1. NiCuAl2 (P4/mmm): PBEsol cell length a 2.886 Å, length of lattice vector c 5.890 Å, theoretical density 5.963 g/cm3, avg. NN distance rNN 2.498 Å
2. AsSbSeTe2, sheet: HSEsol electron affinity 4.31 eV